Q: What does rev-vdW-DF2//r2SCAN+rVV10 give for Mo(CO)6 adsorbed on a full inhibitor layer of butanal (bound by butanal → C4H7O* + ½ H2; 5.6 per nm²) on bare TiN(100) (1.78 nm² cell) (remark: not checked against measurements)?
A: The energy of molecular adsorption, with negative values meaning bound is -0.44 eV.

Task: estimate the optB88-vdW//r2SCAN+rVV10 result for bis(ethylcyclopentadienyl)ruthenium adsorbed on a full inhibitor layer of butyl(dimethylamino)dimethylsilane (bound by SiMe2(nBu)(NMe2) → SiC8H20N* + ½ H2; 1.3 per nm²) on bare Cu(111) (1.48 nm² cell) (remark: not checked against measurements).
Answer: energy of molecular adsorption, with negative values meaning bound -1.10 eV

Q: What does HSE06-D3(BJ)//r2SCAN+rVV10 give for H2 adsorbed on a full inhibitor layer of butyl(dimethylamino)dimethylsilane (bound by SiMe2(nBu)(NMe2) + H* → SiC6H15* + C2H7N; 2.1 per nm²) on a-SiO2 (4.1 OH/nm²) (1.45 nm² cell) (remark: r2SCAN+rVV10 missed its lab check on layers' densities and losses; one patch of a glass that a learned potential made; the slab has a lower form)?
A: The energy of molecular adsorption, with negative values meaning bound is -0.04 eV.

Q: What does optB88-vdW//r2SCAN+rVV10 give for bis(ethylcyclopentadienyl)ruthenium adsorbed on a full inhibitor layer of CF3C2H4SH (bound by CF3C2H4SH → C3H4SF3* + ½ H2; 5.7 per nm²), less one molecule per cell, on Ru (0001), bare (1.57 nm² cell) (remark: not checked against measurements; the reference layer relaxed to a lower form)?
A: The energy of molecular adsorption, with negative values meaning bound is -0.95 eV.

Q: What does rev-vdW-DF2//r2SCAN+rVV10 give for dimethylbis(methylcyclopentadienyl)hafnium adsorbed on a full inhibitor layer of acetic acid (bound by AcOH → C2H3O2* + ½ H2; 7.4 per nm²) on W (110), bare (1.48 nm² cell) (remark: not checked against measurements; its electronic state is in doubt)?
A: The energy of molecular adsorption, with negative values meaning bound is -0.40 eV.

Q: What does r2SCAN+rVV10 give for Mo(CO)6 adsorbed on a full inhibitor layer of octylphosphonic acid (bound by OctPO3H2 + NH2* → PC8H18O3* + NH3; 4.3 per nm²) on amorphous Si3N4 with surface densities of 4.3 NH2 and 4.3 NH per nm² (1.16 nm² cell) (remark: not checked against measurements; one patch of a glass that a learned potential made; the slab has a lower form)?
A: The energy of molecular adsorption, with negative values meaning bound is -0.49 eV.

Task: estimate the HSE06-D3(BJ)//r2SCAN+rVV10 result for trimethylgallium adsorbed on a full inhibitor layer of (dimethylamino)trimethylsilane (bound by SiMe3(NMe2) + H* → SiC3H9* + C2H7N; 2.5 per nm²), less one molecule per cell, on amorphous HfO2 with 6.7 OH per nm² (1.19 nm² cell) (remark: not checked against measurements; one patch of a glass that a learned potential made).
Answer: energy of molecular adsorption, with negative values meaning bound -1.16 eV

Task: estimate the HSE06-D3(BJ)//r2SCAN+rVV10 result for bis(ethylcyclopentadienyl)ruthenium adsorbed on a full inhibitor layer of butanethiol (bound by BuSH + NH2* → C4H9S* + NH3; 3.4 per nm²) on Si(100)-(2×1):NH2,H (one pair per dimer, NH2 confined to one side of the dimer row) (1.18 nm² cell) (remark: not checked against measurements).
Answer: energy of molecular adsorption, with negative values meaning bound -0.70 eV

Q: What does optB88-vdW//r2SCAN+rVV10 give for Mo(CO)6 adsorbed on Si0.5Ge0.5(100):OH,H with OH on Si and H on Ge in each dimer, alternating sides along the row (1.22 nm² cell) (remark: not checked against measurements; one random arrangement of the alloy)?
A: The energy of molecular adsorption, with negative values meaning bound is -0.70 eV.

Task: estimate the optB88-vdW//r2SCAN+rVV10 result for MoCl5 adsorbed on a full inhibitor layer of pyridine (bound by pyridine → C5H4N* + ½ H2; 5.2 per nm²) on bare cubic TaN(100), distorted (1.54 nm² cell) (remark: not checked against measurements; the adsorbed precursor is ionized, so this holds only at about one per cell; the ideal slab's distortion is peculiar to this cell; the reference layer relaxed to a lower form).
Answer: energy of molecular adsorption, with negative values meaning bound -2.31 eV

Task: estimate the HSE06-D3(BJ)//r2SCAN+rVV10 result for tetrakis(tert-butoxo)hafnium adsorbed on F-terminated amorphous Al2O3 (7.2 F nm⁻²) (2.22 nm² cell) (remark: not checked against measurements; includes a rearrangement of the surface; one patch of a glass that a learned potential made; the slab has a lower form).
Answer: energy of molecular adsorption, with negative values meaning bound -2.75 eV

Q: What does HSE06-D3(BJ)//r2SCAN+rVV10 give for H2 adsorbed on amorphous WO3 (OH coverage 4.1 nm⁻²) as native tungsten oxide, functionalized via O-H* + MoO2Br2 → O-MoO2Br* + HBr (1.46 nm² cell) (remark: not checked against measurements; one patch of a glass that a learned potential made)?
A: The energy of molecular adsorption, with negative values meaning bound is -0.15 eV.